{"formula": "zinc-blende GeSi", "case": "Au_Ge, ordered host, defect in charge state +1", "xc": "r²SCAN", "remark": "rough, as its electronic state depends on the k-points", "on-site force constant of Au (softest direction) [eV/Å²]": 8.2, "on-site force constant of Au (intermediate direction) [eV/Å²]": 8.2, "on-site force constant of Au (stiffest direction) [eV/Å²]": 13.4}